At the r2SCAN level, ZnIn4Ga3 (space group C2/m) (remark: elastically unstable) shows a density of 6.90 g/cm³.

At the r2SCAN+rVV10 level, CsSbBr6 (space group C2/m) (remark: elastically unstable) shows a density of 4.10 g/cm³.

At the r2SCAN level, BaCa11 (space group P6/mmm) shows a density of 1.76 g/cm³.

At the r2SCAN+U level, Sr4NiRe2O12 (space group R-3m) shows a density of 6.85 g/cm³.

According to r2SCAN, Ba2SrWO6 (space group R-3) has a density of 6.73 g/cm³.

At the r2SCAN level, Ag3BiF8 (space group P2) shows a density of 5.11 g/cm³.

At the r2SCAN level, La2CuGa7 (space group P-4m2) shows a density of 7.01 g/cm³.

At the r2SCAN+U level, Fe3CrSb2(PO4)6 (space group R3) shows a density of 3.65 g/cm³.

At the r2SCAN+rVV10 level, V4SbTe8 (space group F-43m) shows a density of 6.15 g/cm³.

At the r2SCAN+U level, NiVO4 (space group Cmcm) shows a density of 4.30 g/cm³.

At the r2SCAN level, Sr2RhPd4Sn3 (space group P-4m2) shows a density of 8.01 g/cm³.

At the r2SCAN level, Ti3Al5 (space group P4/mmm) shows a density of 3.65 g/cm³.

According to r2SCAN, Ti2FeCoIr2In2 (space group P-4m2) has a density of 11.3 g/cm³.

At the r2SCAN level, Ba2Pd4Sn3Sb (space group P-4m2) shows a density of 7.94 g/cm³.

At the r2SCAN level, KAlSiO4 (space group P31c) shows a density of 2.61 g/cm³. Experimentally, KAlSiO4 (kaliophilite) has a density of 2.65 g/cm³ (X-ray density).

At the r2SCAN+U level, La4CoMn3O12 (space group P-1) shows a density of 6.71 g/cm³.

According to r2SCAN+rVV10, U(P2S6)2 (space group I41/a) has a density of 3.02 g/cm³.

At the r2SCAN level, Au4BiSb (space group Amm2) (remark: elastically unstable) shows a density of 13.4 g/cm³.

According to r2SCAN+U, CaCo(AsO4)F (space group C2/c) has a density of 4.31 g/cm³.

At the r2SCAN level, Cu2O3 (space group Cmmm) shows a density of 5.89 g/cm³.

According to r2SCAN, CuPdO3 (space group Cmmm) (remark: elastically unstable) has a density of 6.84 g/cm³.

According to r2SCAN+rVV10, PbPdBr6 (space group C2/c) has a density of 5.64 g/cm³.

According to r2SCAN, BaCu2CrS4 (space group I222) has a density of 4.09 g/cm³.

According to r2SCAN+rVV10, LaSbSe (space group P4/nmm) has a density of 6.75 g/cm³.

At the r2SCAN level, Gd4BC2Br3 (space group P21/m) shows a density of 7.01 g/cm³.

According to r2SCAN, NbFe4Si2 (space group P42/mnm) has a density of 6.95 g/cm³.

According to r2SCAN+rVV10, Ba2PtAu3Sb4 (space group P-4m2) has a density of 9.96 g/cm³.

At the r2SCAN level, Sc5TiAl6 (space group Immm) shows a density of 3.23 g/cm³.

According to r2SCAN+U, CaFeTaO5 (space group C2/c) (remark: elastically unstable) has a density of 5.60 g/cm³.

According to r2SCAN, In3Sn2 (space group R-3m) has a density of 7.21 g/cm³.

At the r2SCAN level, HfMnCo4 (space group F-43m) shows a density of 10.1 g/cm³.

At the r2SCAN level, Sr5P9 (space group Fdd2) shows a density of 3.46 g/cm³.